First-principles data

MACE-MPA-0 (machine-learned potential) run on Hf2NiAsP (space group P63/mmc), (10-10) surface, 9.8 Å film finished: specific surface energy = 1.8 J/m2
HSE06 run on (10-10) AuInPd2Sn2 surface (space group No. 164), 11.9 Å thin film (remark: doubtful: it includes the strain energy of another functional's geometry) finished: specific surface energy = 0.6 J/m2
HSEsol run on Nb2Mo2CN3 (space group P2/m), (110) surface, 5.1 Å film (remark: doubtful: it includes the strain energy of another functional's geometry) finished: specific surface energy = 2.7 J/m2
PBEsol run on (110) AgInPtSc surface (space group No. 216), 7.0 Å thin film finished: specific surface energy = 1.2 J/m2
MACE-MPA-0 (machine-learned potential) run on Ca3ZnAl3Ge2 (space group P-62m), (10-10) surface, 12.1 Å film finished: specific surface energy = 0.9 J/m2
r2SCAN+rVV10 run on (11-20) CSbTi2 surface (space group No. 166), 6.4 Å thin film finished: specific surface energy = 1.9 J/m2
HSE06 run on (10-10) SiSn2Sr6 surface (space group No. 189), 22.4 Å thin film (remark: doubtful: it includes the strain energy of another functional's geometry) finished: specific surface energy = 0.6 J/m2
r²SCAN run on (010) Cs2F4O2Te surface (space group No. 12), 9.4 Å thin film finished: specific surface energy = 0.3 J/m2